Calculated properties

When Gd3BiRu4O14 (space group R-3m, no. 166) is calculated with r²SCAN, the field gradient Vzz (Gd) is -24.9 ×10²¹ V/m², the field gradient's asymmetry (Gd) is 0.09, the quadrupole coupling size (Gd) is 766 MHz, the highest NQR line (Gd) is 383 MHz, the field gradient Vzz (Bi) is -11.3 ×10²¹ V/m² and the field gradient's asymmetry (Bi) is 0.63. We ran r²SCAN on Sc5AuGa2 (space group I4/mcm, no. 140) and found that its electrons per atom (filled shells, Sc 3d) is 1.8, its band centre from the Fermi level (filled shells, Sc 3d) is -1.43 eV, its electrons per atom (filled shells, Au 5d) is 9.5, its band centre from the Fermi level (filled shells, Au 5d) is -5.01 eV, its electrons per atom (filled shells, Ga 4s) is 1.2 and its band centre from the Fermi level (filled shells, Ga 4s) is -6.54 eV. When AgIr4S8 (space group C2/m, no. 12) is calculated with r²SCAN, the interband ε2 (3 eV) is 11 and the interband ε2 (5 eV) is 9.4. When the 151Eu Mössbauer spectrum of KEu2F8 (space group C2/m, no. 12) is calculated with r²SCAN, the isomer shift against EuF3 (Eu) is 6.8 mm/s.